compound, space group, system, theory, remark, E_vac − E_CBM [eV]
NaSO4, P-1, "(001) surface, 5.8 Å film", r²SCAN, -, 2.98
ZnAgPS₄(100), I4̄, d_slab = 11.3 Å, GAM, -, 3.44
SnMgSi₂O₆, R3, "sheet, 1L", r²SCAN-L, doubtful, 0.68
AlCaSiH(112̄0), P3m1, d_slab = 8.2 Å, r²SCAN, -, 3.54
ordered W₀.₇₅Mo₀.₂₅STe, -, sheet, r²SCAN, -, 3.85
BiAsSe3, -, sheet, HSE, -, 4.79
PdKCsH₂(110), I4mm, d_slab = 9.0 Å, HSEsol, -, 1.51
AgBiSTe, P4/nmm, "(100) surface, 9.4 Å film", DFT-LDA, -, 4.96